First-principles data

Calculations on LuCo4Ga (F-43m) with DFT-LDA (remark: doubtful) yield a formation energy per atom of -0.27 eV per atom.

Calculations on ZnHg2BeTe4 (R3m) with hybrid DFT (HSE06) yield a calculated direct band gap of 0.835 eV.

Calculations on BSi2As (I-42d) (-0.75% biaxial strain in the (001) plane) with MACE-MPA-0 (machine-learned potential) yield a V/N of 16.0 Å³/atom.

Calculations on In2GaN3 (Cmc21) with PET-MAD-S 1.6 (machine-learned potential) yield a formation energy per atom of -0.28 eV per atom.

With PET-MAD-S 1.6 (machine-learned potential), we obtain for Sn5Ge4Si (Imm2) a Debye temperature from elastic constants of 240.9 K.

Calculations on HgPbSSe (P3m1) with mBJ yield a calculated direct band gap of 1.543 eV.

Calculations on Pb5Sn2Si (P3m1) with hybrid DFT (HSE06) yield an elastic constant C33 of 63.33 GPa, an elastic constant C44 of 14.66 GPa, a Hill-averaged Poisson ratio of 0.315, a v_L (polycrystal) of 2.757 km/s, a shear sound speed (polycrystalline) of 1.433 km/s and a Debye temperature from elastic constants of 143.5 K.

Calculations on 2H-barium nickelate (+1.5% biaxial strain in the (10-10) plane, other dimensions held) with vdW-DF-C09 yield a strain energy of 4.859 meV/atom and an average in-plane stress (tensile positive) of 3.862 GPa.

Calculations on AlIn3P3Sb (Pmm2) (+2% biaxial strain in the (100) plane) with DFT (PBEsol) yield a strain energy of 7.887 meV/atom and an average in-plane stress (tensile positive) of 2.381 GPa.

With DFT (r2SCAN), we obtain for Hf2CN (P4/nmm) a V/N of 12.1 Å³/atom.

With SCAN+rVV10, we obtain for LaCo2Ga2B (P4/mmm) a calculated energy gap of 0.00 eV.

With Stillinger-Weber (force field), we obtain for Hg4Te3Se (P-43m) a compression modulus of 44 GPa.

With r²SCAN+SOC, we obtain for MgZrAuPd (F-43m) a formation energy per atom of -0.69 eV per atom.

Calculations on GeSbO2I (I4mm) with DFT (r2SCAN) (remark: doubtful) yield a reciprocal of the direction-averaged inverse hole effective mass of 0.614 m₀.

Calculations on Al4InAs2Sb3 (Cm) with LC-ωPBE yield a V/N of 26.4 Å³/atom.

With r²SCAN+D3(BJ), we obtain for W2TiO8 (P-3m1) a lowest q = 0 optical phonon frequency ν_opt (minus sign if imaginary) of 14.82 cm-1.